hydroxylated (101) surface of α-cristobalite SiO2, 4.9 OH nm⁻², all single silanols, reaction O-H* + SiMe2(NMe2)2 → O-SiMe(NMe2)2* + CH4 (first ligand exchange), surface supercell of 1.63 nm² by r²SCAN+rVV10 (remark: this method missed its lab check on barriers) -> activation barrier (from the adsorbed state) 2.03 eV, transition-state energy (relative to the separated reactants) 1.04 eV, reverse barrier (from the adsorbed products) 3.18 eV, overall barrier (largest rise from any state to a later one, desorption included) 2.03 eV
silicon (100) surface in the 2×1 reconstruction with one iodine atom at each end of every dimer, etch step (*Si)2(*SiI)SiI + I2(g) → (*Si)(*SiI)SiI2 + *SiI (I2 breaking the Si-Si back bond), in-plane cell area of 1.18 nm² by HSE06-D3(BJ)//r²SCAN+rVV10 (remark: r2SCAN+rVV10 missed its lab check on barriers; a higher saddle may lie on the way; a lower path may exist; includes the strain of a crowded layer) -> activation barrier (from the adsorbed state) 2.49 eV, transition-state energy (relative to the separated reactants) 2.08 eV, reverse barrier (from an intermediate) 0.63 eV
clean Mo(110) surface, reaction tBuCOOH → C5H9O* + O* + H* (in which further bonds part too; tBuCOOH = pivalic acid), supercell area of 1.12 nm² by r²SCAN+rVV10 (remark: this method missed its lab check on barriers) -> activation barrier (from the adsorbed state) 0.51 eV, transition-state energy (relative to the separated reactants) -1.66 eV
six-coordinate site of α-AlF3(01-12), ligand transfer F* + SiHCl(CH3)2 → Cl* + SiHF(CH3)2, which hands Cl to a top Al atom (originally bonded to 6 F), cell area 1.92 nm² by r²SCAN+rVV10 (remark: this method missed its lab check on barriers; a lower path may exist; the barrier may be largely the molecule's release from another site; the saddle may be that of another motion) -> activation barrier (from the adsorbed state) 1.21 eV, transition-state energy (relative to the separated reactants) 0.10 eV, reverse barrier (from the adsorbed products) 1.70 eV, overall barrier (largest rise from any state to a later one, desorption included) 1.56 eV